Calculated properties

tetragonal YSi2(103)/xenotime TbPO4(110) interface | r²SCAN+rVV10 (remark: this method failed a lab check: work of separation) | work of separation 0.67 J m-2
diamond(111) covered by NbPt2 | r²SCAN with HSE06 band edges (remark: this method failed its lab check) | electron Schottky barrier 4.26 eV | hole Schottky barrier 1.04 eV